{"formula": "niobium disilicide (NbSi2)", "sg": "P6222", "case": "antisite mixing between the sublattices, degree of long-range order η = 0.50, 1 for perfect order, 0 for a random alloy", "xc": "GGA-PBEsol", "remark": "the lattice partly rebuilt itself on relaxing; not fully relaxed", "shortest Nb–Nb distance [angstrom]": 2.65, "minimum Nb–Si nearest-neighbor distance [angstrom]": 2.39, "shortest Si–Si distance [angstrom]": 2.25}
{"formula": "niobium trialuminide (Al3Nb)", "sg": "I4/mmm", "case": "antisite mixing between the sublattices, D0₂₂ structure, long-range order parameter S = 0.89, with 1 for perfect order and 0 for a random alloy", "xc": "GGA-PBEsol", "shortest Nb–Nb distance [angstrom]": 2.77, "minimum Nb–Al nearest-neighbor distance [angstrom]": 2.67, "shortest Al–Al distance [angstrom]": 2.64}